Calculated properties

When monoclinic NpAgLi2S4 in P2/m is calculated with r2SCAN meta-GGA, the net magnetic moment μ is 0.3 μB/atom.
When bartelkeite (PbFeGe3O7(OH)2·H2O) is calculated with r2SCAN+U, the net magnetic moment μ is 0.0 μB/atom.